DFT results

substitutional nitrogen (N_O) near the interface in an amorphous SiO₂-on-InGaZnO₄ stack, both layers amorphous, 2.5 Å into the amorphous InGaZnO4 from interface 1, at a site bonded to 1 Ga + 1 In + 1 Zn, Fermi level at the VBM of amorphous InGaZnO4, against N2 molecules and O2 molecules
functional: hybrid DFT (HSE06)
remark: one site in one model; includes a wider rearrangement of the stack; not converged with the cell's size; an unsure charge correction; its depth differs with its charge; not checked against measurements
defect formation energy E_f for q = +5: -4.30 eV

O interstitial near the SiO₂/4H-SiC(112̄0) interface, d = 0.0 Å into a-SiO₂ (interface 1), coordination 3 Si for charge +2 and 2 Si for charge -2, Fermi level at the 4H-SiC valence-band maximum, μ from O₂ molecules
functional: DFT (r2SCAN)
remark: one site in one model; includes a wider rearrangement of the stack; the defect moves or rebonds away from this site; its depth differs with its charge; not checked against measurements
defect formation energy E_f for q = +2: -2.33 eV
defect formation energy E_f for q = +1: -1.42 eV

Ir(CH₂CH)(C₂H₄)(acac) surface species on the (100) facet of Ir, acac: acetylacetonate
functional: rev-vdW-DF2
remark: this method missed its lab check
energy of formation from Ir(s), CH₄(g), H₂O(g) and H₂(g): 6.31 eV

O interstitial in amorphous InGaZnO₄ (cooling rate 3 K/ps), at a site where it rests at charge 0 as a peroxide ion, with O bonded to Zn at 2.08 Å, Ga at 2.20 Å, Zn at 2.21 Å, and O bonded to Ga at 1.93 Å, In at 2.20 Å, Fermi level at the conduction band minimum, against ½O2
functional: hybrid DFT (HSE06)
remark: a learned potential made the glass; not checked against measurements, and a related check on crystals missed; one site in one model; includes a lasting rearrangement of the glass
E^f (q = -2): -1.38 eV

atomic O coadsorbed with a pre-existing C adlayer (11.1 atoms nm⁻²) on Si-terminated Mo₃Si(110), in-plane cell area 1.35 nm²
functional: RPBE//rev-vdW-DF2
remark: the same calculation in rev-vdW-DF2 missed its lab check on clean surfaces; the surface itself rearranges; the layer rearranges into a lower form than its reference; may include a further rebuilding of the surface
formation energy ΔEf with respect to gaseous H₂O and H₂: -0.53 eV
ΔΔE_ads vs. clean surface (positive = weaker binding): -0.28 eV

NH₂ on Ru(101̄5) with 1.2 chd nm⁻² preadsorbed, 1.69 nm² cell, chd: 1,3-cyclohexadiene
functional: rev-vdW-DF2
remark: this method missed its lab check on clean surfaces
formation energy ΔEf with respect to gaseous NH₃ and H₂: -1.11 eV

Zr(CH3O)(MeCp)(CH3) adsorbed on Si-terminated ZrSi2(021) (axes c < a < b)
functional: RPBE//rev-vdW-DF2
remark: the same calculation in rev-vdW-DF2 missed its lab check
energy of formation from Zr(s), CH₄(g), H₂O(g) and H₂(g): 6.58 eV

CHCHC adsorbed on the (110) facet of Mo₅Si₃ with Si as the terminating layer
functional: RPBE//rev-vdW-DF2
remark: the same calculation in rev-vdW-DF2 missed its lab check
formation energy ΔEf with respect to gaseous CH₄ and H₂: 4.63 eV

CH₃C(O)₂CHC(CH)O adsorbate on Rh(100)
functional: r2SCAN+rVV10//rev-vdW-DF2
remark: the same calculation in rev-vdW-DF2 missed its lab check
ΔE_form with CH₄, H₂O and H₂ gases as the energy reference: 5.71 eV

AlI₂ adsorbed on the Al/Cu-terminated (001) surface of η2-CuAl, indexed with b < c < a
functional: optB88-vdW//rev-vdW-DF2
remark: the same calculation in rev-vdW-DF2 missed its lab check; some starts fell apart, so it may be short-lived
formation energy relative to Al(s), HI(g) and H₂(g): -3.62 eV

CHC adsorbed on tetragonal MoSi₂(110) with mixed Mo/Si termination
functional: RPBE//rev-vdW-DF2
remark: the same calculation in rev-vdW-DF2 missed its lab check
formation energy ΔEf with respect to gaseous CH₄ and H₂: 3.32 eV

H_i near the interface of Al₀.₂₅Ga₀.₇₅As grown pseudomorphically on GaAs(001), 2.8 Å into the Al0.25Ga0.75As from interface 1, bonded to 1 As + 1 Ga at charge +1, bonded to 1 Al at charge -1, Fermi level at the VBM of GaAs, against H2 molecules
functional: hybrid DFT (HSE06)
remark: one site in one model; its depth differs with its charge; not checked against measurements
defect formation energy E_f for q = +1: 0.82 eV

adsorbed SiH₂Cl on the silicon-terminated (111) surface of CoSi₂ already bearing 1.8 PF₃ per square nanometer, in-plane cell area 1.12 nm²
functional: RPBE//rev-vdW-DF2
remark: the same calculation in rev-vdW-DF2 missed its lab check on clean surfaces
ΔE_form with SiH₄, HCl and H₂ gases as the energy reference: -1.00 eV
ΔΔE_ads vs. clean surface (positive = weaker binding): 0.09 eV

Ga vacancy near the pseudomorphic Al₀.₂₅Ga₀.₇₅N/GaN(0001) interface, 1.0 Å into the Al0.25Ga0.75N from interface 2, the N face, (000-1), of GaN against Al0.25Ga0.75N, at a site bonded to 4 N, Fermi level at the VBM of GaN, against α-Ga
functional: DFT (r2SCAN)
remark: one site in one model; the defect moves or rebonds away from this site; not checked against measurements
defect formation energy E_f for q = +4: 7.89 eV
defect formation energy E_f for q = +2: 7.82 eV

zinc interstitial near the heterointerface of an amorphous HfO₂ film on amorphous InGaZn₄O₇, 1.0 Å into the amorphous InGaZn4O7 from interface 2, bonded to 4 O at charge +2, Fermi level at the VBM of amorphous InGaZn4O7, against hcp Zn
functional: hybrid DFT (HSE06)
remark: one site in one model; includes a wider rearrangement of the stack; the defect moves or rebonds away from this site; not converged with the cell's size; a hybrid's energy for a metal is a doubtful reference; not checked against measurements
defect formation energy E_f for q = +2: -6.17 eV

near-interface Ga vacancy, Si₃N₄ on the polar faces of Al₀.₂₅Ga₀.₇₅N, 3.9 Å into the Al0.25Ga0.75N from interface 2, the N face, (000-1), of Al0.25Ga0.75N against Si3N4, at a site bonded to 4 N, Fermi level at the VBM of Al0.25Ga0.75N, against α-Ga
functional: DFT (r2SCAN)
remark: one site in one model; a nearby site is lower; a lower state of another sort isn't counted; not checked against measurements
defect formation energy E_f for q = -1: 8.41 eV

CHCN adsorbed on the (100) facet of NiAl with Al as the terminating layer
functional: r2SCAN+rVV10//rev-vdW-DF2
remark: the same calculation in rev-vdW-DF2 missed its lab check
ΔE_form with CH₄, NH₃ and H₂ gases as the energy reference: 2.24 eV

Si vacancy near the interface in a HfO₂/SiO₂/Si(001) stack, 7.2 Å into the Si from interface 1, upper (001) face of Si against SiO₂, site bonded to 4 Si, EF at the Si VBM, vs. Si
functional: hybrid DFT (HSE06)
remark: one site in one model; the defect moves or rebonds away from this site; not checked against measurements
defect formation energy E_f for q = -1: 4.72 eV

one F atom replacing one O atom in amorphous In-Ga-Zn oxide (In:Ga:Zn atomic ratio 2:3:1), O site originally coordinated by two Ga (1.88, 2.02 Å), Zn (2.12 Å) and In (2.22 Å), EF at the CBM, referenced to ½F₂ and ½O₂
functional: HISS
remark: a learned potential made the glass; not checked against measurements; one site in one model; includes a lasting rearrangement of the glass
E^f (q = +1): -0.73 eV

single O vacancy in the near-interface region of an amorphous SiO₂/(2̄01)-oriented β-Ga₂O₃ structure, 3.7 Å into the β-Ga2O3 from interface 1, at a site bonded to 3 Ga, Fermi level at the VBM of β-Ga2O3, against O2 molecules
functional: DFT (r2SCAN)
remark: one site in one model; not converged with the cell's size; not checked against measurements
defect formation energy E_f for q = +1: 2.95 eV

F on O's site in amorphous In-Ga-Zn oxide (In:Ga:Zn = 10:1:1), at an O site originally bonded to Ga at 1.86 Å, Ga at 1.87 Å, Zn at 1.97 Å, Fermi level at the conduction band minimum, against ½F2 and ½O2
functional: DFT (r2SCAN)
remark: a learned potential made the glass; not checked against measurements; one site in one model; includes a lasting rearrangement of the glass
E^f (q = +1): -1.75 eV

atomic H adsorbed on Ru/Si-terminated CsCl-type RuSi(110) precovered with 8.2 Cl per nm², 0.97 nm² cell
functional: RPBE//rev-vdW-DF2
remark: the same calculation in rev-vdW-DF2 missed its lab check on clean surfaces; the surface itself rearranges; the layer rearranges into a lower form than its reference; the search may have missed a lower arrangement of the layer
energy of formation from H₂(g): 0.24 eV
ΔΔE_ads vs. clean surface (positive = weaker binding): 0.33 eV

adsorbed CH₂CCHNCH on θ-CuAl₂(101) with mixed Al/Cu termination
functional: optB88-vdW//rev-vdW-DF2
remark: the same calculation in rev-vdW-DF2 missed its lab check
ΔE_form with CH₄, NH₃ and H₂ gases as the energy reference: 5.48 eV

SiH₂Cl adsorbed on Si-terminated IrSi(011) (axes b < a < c) precovered with 7.6 Si per nm², in-plane cell area 1.57 nm²
functional: r2SCAN+rVV10//rev-vdW-DF2
remark: the same calculation in rev-vdW-DF2 missed its lab check on clean surfaces
ΔE_form with SiH₄, HCl and H₂ gases as the energy reference: -1.74 eV
ΔΔE_ads vs. clean surface (positive = weaker binding): 0.95 eV

Ga on Al's site near the interface of Al2O3 on GaN(0001), 4.8 Å into the amorphous Al2O3 from interface 1, the Ga face, (0001), of GaN against Al2O3, at a site bonded to 4 O, Fermi level at the VBM of GaN, against α-Ga and fcc Al
functional: HISS
remark: one site in one model; a hybrid's energy for a metal is a doubtful reference; not checked against measurements
defect formation energy E_f for q = 0: 2.88 eV
defect formation energy E_f for q = -1: 7.29 eV
defect formation energy E_f for q = -2: 10.75 eV

AlH2Cp adsorbed on Al-terminated Ni2Al3(10-11)
functional: RPBE//rev-vdW-DF2
remark: the same calculation in rev-vdW-DF2 missed its lab check; an adsorbate's ring lies on the surface, and has nearly left its metal
formation energy (against AlH2Cp(g)): -1.07 eV
formation energy relative to Al(s), CH₄(g) and H₂(g): 6.09 eV

fluorine substituting for oxygen in amorphous gallium zinc oxide with Ga:Zn = 2:1, in place of an O atom that was bonded to Ga at 1.84 and 1.88 Å and Zn at 1.96 Å, Fermi level at the bottom of the conduction band, with 1/2 F₂ and 1/2 O₂ as references
functional: HISS
remark: a learned potential made the glass; not checked against measurements; one site in one model; includes a lasting rearrangement of the glass
E^f (q = +1): -0.05 eV

interstitial O in amorphous In-Ga-Zn oxide (In:Ga:Zn = 4:1:1), at a site where it rests at charge 0 as a peroxide ion, with O bonded to Zn at 2.01 Å, In at 2.21 Å, In at 2.65 Å, and O bonded to In at 2.20 Å, In at 2.26 Å, Fermi level at the conduction band minimum, against ½O2
functional: HSE06 (relaxed in HSE06)
remark: a learned potential made the glass; not checked against measurements, and a related check on crystals missed; one site in one model
E^f (q = -2): -0.70 eV

SiH₃SiH₂SiH₂ adsorbed on Cl-precovered (9.1 nm⁻²) Si-terminated NbSi₂(101̄2), in-plane cell area 1.53 nm²
functional: RPBE//rev-vdW-DF2
remark: the same calculation in rev-vdW-DF2 missed its lab check on clean surfaces; the surface itself rearranges; the layer rearranges into a higher form than its reference, and a lower one may exist; the layer has a lower arrangement that the search missed; the search may have missed a lower arrangement of the layer; may include a further rebuilding of the surface
formation energy ΔEf with respect to gaseous SiH₄ and H₂: 0.24 eV

SiHI₂ on the Si-terminated tetragonal WSi₂(112) surface at an initial O coverage of 12.9 atoms/nm², in-plane cell area 1.24 nm²
functional: rev-vdW-DF2
remark: this method missed its lab check on clean surfaces; the surface itself rearranges; may include a further rebuilding of the surface
ΔE_form with HI, SiH₄ and H₂ gases as the energy reference: -1.99 eV

CH2C adsorbed on Al-terminated D023-ZrAl3(110)
functional: RPBE//rev-vdW-DF2
remark: the same calculation in rev-vdW-DF2 missed its lab check
formation energy ΔEf with respect to gaseous CH₄ and H₂: 2.92 eV

NiCl on Ni/Si-terminated NiSi(111) with 7.8 preadsorbed Ni atoms/nm², in-plane cell area 1.16 nm²
functional: RPBE//rev-vdW-DF2
remark: the same calculation in rev-vdW-DF2 missed its lab check on clean surfaces
formation energy relative to Ni(s), HCl(g) and H₂(g): -1.30 eV
ΔΔE_ads vs. clean surface (positive = weaker binding): 0.31 eV